First-principles data

According to PBEsol+DMFT at 600 K with a fixed double counting, paramagnetic, Zr₈Fe₄B (space group Fd3̄m, #227) (double counting: fixed, kelvin: 600) has an Eg (DMFT, paramagnetic) of 0.0 eV, a mass renormalisation factor within DMFT of 1.3, a Sommerfeld constant per formula unit calculated within DMFT of 39.4 mJ/(mol K²), a largest long-time local moment (z component, paramagnetic DMFT) of 0.4 μ_B and a largest instantaneous local magnetic moment along one axis from DMFT of 1.90 μ_B.
According to DD-r2SCANH with spin-orbit coupling, NaLi2ScBr6 (space group C2) has a smallest vertical gap relative to the band gap Eg, both from DD-r2SCANH of 0.16 eV.
At the DFT (r2SCAN) level, Pt₂SnSi (space group P2₁2₁2₁, #19) shows a calculated density of 12.34 g/cm3, an energy above the lowest-energy combination of other phases of 41 meV atom⁻¹, a cohesion energy of 5.43 eV/atom and a Fermi-level density of states of 0.25 per eV per atom.
According to hybrid DFT (HSE06), Na₂NiAs₂ (space group Cmcm, #63) has a theoretical band-gap energy of 1.4 eV.
According to r2SCAN+rVV10, Ni₅PbGeBi (space group I4mm, #107) has a largest atom-resolved magnetic moment of 0.08 μ_B, a Js of 0.03 T and a magnitude of the spin polarisation P at the Fermi energy of 20 %.
According to DFT (r2SCAN), Ra2GdBiO6 (space group P63mc) has a cell volume per atom of 18 Å3/atom.
When Si (Fd-3m) is measured, the density is 2.33 g/cm³ (bulk). When Si (diamond, Fd-3m) is measured, the cohesive energy is 456 kJ/mol. At the DFT (r2SCAN) level, ST12 elemental silicon shows a calculated density of 2.54 g/cm3, an energy above the lowest-energy combination of other phases of 204 meV atom⁻¹ and a cohesion energy of 4.46 eV/atom.
According to r2SCAN+U, Rb₃Co₃F₁₄ (space group C2/m, #12) has a formation energy of -2.3 eV/atom.
According to DFT (r2SCAN), Y₂Ni₅Cu₅ (space group Pmmm, #47) has a net magnetic moment μ of 0.0 Bohr magnetons per atom.
At the DFT (r2SCAN) level, α-aluminum(III) oxide shows a net magnetic moment μ of 0.0 Bohr magnetons per atom.
According to hybrid DFT (HSE06), Rb₂TiSb₂S₆ (space group P3̄, #147) has a theoretical band-gap energy of 1.8 eV.
At the DFT (r2SCAN) level, LuV₂Ga₄ (space group I4/mmm, #139) shows a largest atom-resolved magnetic moment of 1.64 μ_B, a Js of 0.00 T, a magnitude of the spin polarisation P at the Fermi energy of 0.0 % and an energy by which FM order is favored over the best competing order of -126.5 meV per magnetic atom.
According to hybrid DFT (HSE06), LaTaO4 (space group C2/c) has a theoretical smallest valence-to-conduction band separation at the same k-point of 4.38 eV, a calculated density of 7.60 g/cm3 and an energy above the lowest-energy combination of other phases of 129 meV atom⁻¹.
Experimentally, Li2NiF4 (inverse spinel, Fd-3m) has a density of 3.44 g/cm³. At the DFT (r2SCAN) level, Li2NiF4 (space group Imma) shows a calculated density of 3.50 g/cm3, an energy above the lowest-energy combination of other phases of 6 meV atom⁻¹ and a cohesion energy of 4.39 eV/atom.
At the r2SCAN+rVV10 level, PtSi₂O₆ (space group C2/m, #12) shows a theoretical band-gap energy of 2.1 eV.
According to r2SCAN+U, CdMnV₂O₆ (space group C2/m, #12) has a net magnetic moment μ of 0.7 Bohr magnetons per atom.
According to r2SCAN+rVV10, Li₄Ti₄NbVF₃₀ (space group I4₁/a, #88) has a net magnetic moment μ of 0.0 Bohr magnetons per atom.
According to DFT (r2SCAN), CsRuSe2 (space group Fddd) has a calculated density of 5.00 g/cm3, an energy above the lowest-energy combination of other phases of 47 meV atom⁻¹ and a cohesion energy of 3.74 eV/atom.
According to DFT (r2SCAN), SrMgMnN₂ (space group P3̄m1, #164) has a net magnetic moment μ of 0.0 Bohr magnetons per atom.
At the r2SCAN+rVV10 level, VW₄S₈Cl₂ (space group P3m1, #156) shows a theoretical smallest valence-to-conduction band separation at the same k-point of 0.95 eV.
At the r2SCAN+U level, Rb₂CeBr₅ (space group Pnma, #62) shows a bulk modulus K of 16 GPa.
According to DFT-PBE, CsCaYCl₆ (space group P3̄1c, #163) has a formation energy of -2.4 eV/atom.
According to DFT (r2SCAN), Tl₂AlF₅ (space group P4/mbm, #127) has a calculated density of 6.15 g/cm3, an energy above the lowest-energy combination of other phases of 12 meV atom⁻¹ and a cohesion energy of 4.44 eV/atom.
According to DFT-PBE, LiYAs (space group P4/nmm, #129) has a net magnetic moment μ of 0.0 Bohr magnetons per atom.
At the DFT-PBE level, Sr₂CrTaO₆ (space group I4/m, #87) shows a theoretical band-gap energy of 1.2 eV.
According to r2SCAN+rVV10, Na₃LaSb₂ (space group I4̄2d, #122) has a calculated density of 3.66 g/cm3 and a cohesion energy of 2.99 eV/atom.
In the lab, NbI4 (Cmc21) shows a formation enthalpy of -260 kJ/mol. According to r2SCAN+rVV10, NbI4 (space group Cc) has a formation energy of -0.5 eV/atom.
At the r2SCAN+U level, KBaFeRhO₆ (space group F4̄3m, #216) shows a cell volume per atom of 12 Å3/atom.
At the DFT (r2SCAN) level, Fe2NiIrPt (space group R3m) shows a largest atom-resolved magnetic moment of 3.23 μ_B, a Js of 1.51 T, a magnitude of the spin polarisation P at the Fermi energy of 47 % and an energy by which FM order is favored over the best competing order of 70.4 meV per magnetic atom.
At the DFT (r2SCAN) level, yttrium monobismuthide (space group Pm3̄m, #221) shows a largest atom-resolved magnetic moment of 0.05 μ_B, a Js of 0.01 T, a magnitude of the spin polarisation P at the Fermi energy of 30 % and an energy by which FM order is favored over the best competing order of 0.3 meV per magnetic atom.
According to DFT (r2SCAN), CoAuCl₃ (space group R3̄c, #167) has a bulk modulus K of 58 GPa.
At the DFT (r2SCAN) level, Tm₂SeS₂ (space group P1, #1) (remark: 4f levels left out) shows a theoretical band-gap energy of 2.4 eV.